Simulation summary

Tl2CdGeTe4 [I-42m] by HSE => E_form -0.3 eV atom⁻¹
BaMo₃Te₃ [#176] by r²SCAN => average volume per atom 27 Å³/atom
Fe(OH)Cl2·H2O [P1] by r²SCAN+rVV10 => volumetric mass density 2.54 g cm⁻³, E_coh 3.69 eV atom⁻¹
RbTlSe [#12] by r²SCAN+rVV10 => net magnetization 0.0 μ_B/atom
Os₂MnSb [#225] by r²SCAN => max. atomic moment 3.75 μB, saturation magnetisation μ_0M_s 0.00 T, absolute spin polarisation at the Fermi level 0.0 %, magnetic energy difference ΔE = E_other − E_FM (lowest-energy other order) -13 meV per magnetic atom
AgO [#131] by HSE => volumetric mass density 7.05 g cm⁻³ [experiment: AgO (P21/c): density = 7.44 g/cm³ (293 K)]
Ba₂Cu₅O₆Br₂ [#44] by r²SCAN+rVV10 (remark: the magnetic order is undecided) => max. atomic moment 0.59 μB, saturation magnetisation μ_0M_s 0.04 T
D022 TiAl₃, (110) facet by r²SCAN => work function φ 4.2 eV
NaCdCl₃ [#148] by r²SCAN+rVV10 => volumetric mass density 3.32 g cm⁻³, formation energy ΔE_cp relative to the most competing phases 6 meV per atom, E_coh 2.99 eV atom⁻¹
Ag₄BeF₄ [#216] by HSE => theoretical lowest direct bandgap 3.07 eV, volumetric mass density 5.06 g cm⁻³
Cs₂CaVI₆ [#225] by GGA-PBE => E_form -1.2 eV atom⁻¹
CuHAsO₄ [#7] by r²SCAN => net magnetization 0.0 μ_B/atom
CoCdH₃ [#221] by r²SCAN linear response, mean field => mean-field Néel temperature T_N from linear-response theory 1320 K
Li₂PbF₆ [#162] by r²SCAN+rVV10 => mean discharge potential against lithium with a lower cut-off of 1.5 V 3.59 V, specific capacity for lithium down to 1.5 V 320 mAh/g, ΔV/V (Li half-cell, discharged to 1.5 V) 25 %
MgTiVB₆ [#187] by GGA-PBE => average volume per atom 9 Å³/atom
KSiBO₄ [#159] by DD-RSH-CAM => theoretical DD-RSH-CAM minimum direct gap minus fundamental gap 0.00 eV